formula	space group	system	theory	remark	result
YMn2Ga2C	P4/mmm	-3% uniaxial strain along [100], other dimensions held	DFT-PBEsol	-	magnetic moment 0.3 μB per atom
ZrHf$_{3}$S$_{2}$Se$_{4}$Te$_{2}$	#8	-	DFT (LDA)	doubtful: it includes the strain energy of another functional's geometry	energy of mixing from Zr2SSe2Te and Hf2SSe2Te in the Pm structure 1.509 meV/atom
AlCd$_{2}$Ca$_{3}$	#123	-	DFT (r2SCAN)	-	density of states within about 0.2 eV of the Fermi level 0.499 states/eV per atom; Drude plasma energy (mean over directions) 5.523 eV; Drude plasma energy (in the basal plane) 5.739 eV; Drude plasma energy (along c) 5.064 eV; resistivity times mean free path, ρλ (mean over directions) 13.30 10⁻¹⁶ Ω m²; resistivity times mean free path, ρλ (in the basal plane) 12.07 10⁻¹⁶ Ω m²
Cu$_{4}$ScLi	#216	-	DFT-PBEsol	-	Poisson's ratio (Hill average) 0.332; longitudinal speed of sound in a polycrystal 5.100 km/s; transverse speed of sound in a polycrystal 2.559 km/s; elastic Debye temperature 358.0 K
WTe$_{2}$	#187	-	rVV10	without LO-TO splitting	highest zone-center phonon 230 cm⁻¹
ScInSe2	P63/mmc	+2% biaxial strain in the (0001) plane, other dimensions held	hybrid DFT (HSE06)	without LO-TO splitting	highest zone-center phonon 288 cm⁻¹
AlCuMg	#107	-	hybrid DFT (HSE06)	-	computed band gap 0.0 eV
CdZnSn2As4	I-4	at 3 GPa	PBE0-1/3	-	volume 25 Å³ per atom
Al$_{2}$NiTi	#123	-	DFT (LDA)	-	formation energy -0.6 eV per atom
CuRh$_{2}$Nb	#225	-	DFT-PBEsol	-	formation energy -0.4 eV per atom
SiGe5O12	P1	-	hybrid DFT (HSE06)	-	computed band gap 5.7 eV
In$_{2}$RhPd	#225	-	PET-OMAD-S (machine-learned potential)	-	lowest optical phonon at the zone centre (negative if imaginary) 104.0 cm⁻¹
Al$_{2}$Zn$_{2}$O$_{5}$	#46	-	rigid-ion Morse (force field)	-	lowest optical phonon at the zone centre (negative if imaginary) -164.9 cm⁻¹
Mo$_{2}$TiB$_{4}$	#71	-	rMS-RPBEl	-	density of states within about 0.2 eV of the Fermi level 0.356 states/eV per atom
Ga$_{4}$N$_{3}$As	#156	+1.5% (10-10) biaxial strain	SevenNet-l3i5 (machine-learned potential)	-	volume 14 Å³ per atom
Rb2TlI3	Immm	+1.5% biaxial strain in the (001) plane	GW (G₀W₀@HSE06)	-	computed smallest direct gap 5.556 eV